Computed values

Calculations on Ge3C2S2 (space group P3) with BLYP (remark: doubtful: the cell's symmetry or starting geometry may have kept it from a lower structure) yield a density of states within about 0.4 eV of the Fermi energy of 0.193 states/eV per atom. With optB88-vdW, we obtain for a neutral Li interstitial in TaWMo2Se8 (space group P3m1) (36-atom cell) a density of states within about 0.4 eV of the Fermi energy of 0.306 states/eV per atom. With DFT-r2SCAN, we obtain for the Zn_Pt defect in pyrite-type PtBi2 (space group Pa-3, cubic) (doped with 25% zinc) a density of states within about 0.4 eV of the Fermi energy of 0.479 states/eV per atom. With DFT-PBE, we obtain for the Ti_Mo defect (site 1 of 2) in MoN (space group P63/mmc, hexagonal) (site fraction 1/16) a density of states within about 0.4 eV of the Fermi energy of 0.377 states/eV per atom. Calculations on the Nb_Zr defect in C15 ZrV2 (space group Fd-3m, cubic) (site fraction 1/8) with vdW-DF-C09 yield a density of states within about 0.4 eV of the Fermi energy of 1.824 states/eV per atom. With WC, we obtain for RbAg4In6 (space group P-6m2, hexagonal) a density of states within about 0.4 eV of the Fermi energy of 0.332 states/eV per atom. With DFT-PBE, we obtain for La2CoRuO6 (space group P21/c, monoclinic) a density of states within about 0.4 eV of the Fermi energy of 0.558 states/eV per atom, a DOS spin polarization near EF of -81.41 % and a largest local magnetic moment (spin contribution) of 2.451 Bohr magnetons. Calculations on AgFeO2 (space group R-3m) with DFT (LDA) yield a density of states within about 0.4 eV of the Fermi energy of 0.683 states/eV per atom, a DOS spin polarization near EF of -79.20 % and a largest local magnetic moment (spin contribution) of 1.076 Bohr magnetons. With DFT-PBE, we obtain for Sn2GeSi (space group R3m, rhombohedral) a density of states within about 0.4 eV of the Fermi energy of 0.195 states/eV per atom. With r²SCAN+D3(BJ), we obtain for In3GaSbBi3 (space group Pmm2) a density of states within about 0.4 eV of the Fermi energy of 0.343 states/eV per atom. Calculations on O substituting for N (site 4 of 4) in WMoN2 (space group P3m1) (1 in 16) with DFT-r2SCAN yield a density of states within about 0.4 eV of the Fermi energy of 0.334 states/eV per atom. Calculations on TaWSSe3 (space group P3m1, trigonal) with optB88-vdW yield a density of states within about 0.4 eV of the Fermi energy of 0.359 states/eV per atom. With AM05, we obtain for a neutral Si-on-Ta antisite in TaSiC2 (space group R3m) (28-atom cell) (remark: doubtful: the average over energy may be far from the value at the Fermi level itself, and can even change the other way) a density of states within about 0.4 eV of the Fermi energy of 0.328 states/eV per atom. With r²SCAN+rVV10, we obtain for Sn2SSeTe2 (space group P3m1, trigonal) a density of states within about 0.4 eV of the Fermi energy of 0.305 states/eV per atom. Calculations on As4P (space group Cm) with PBEsol+D3(BJ) yield a density of states within about 0.4 eV of the Fermi energy of 0.147 states/eV per atom. With LAK, we obtain for HfZrMo4 (space group F-43m, cubic) a density of states within about 0.4 eV of the Fermi energy of 0.504 states/eV per atom.